Computed values

| Crystal | Space group | System | Method | Surface energy per unit area [J/m^2] |
|---|---|---|---|---|
| RbLu4In5 | P4/mmm, #123 | (0 0 1) face | DFT-PBE | 0.23 |
| orthorhombic OsB2 | - | (1 1 0) face | r2SCAN+rVV10 | 2.46 |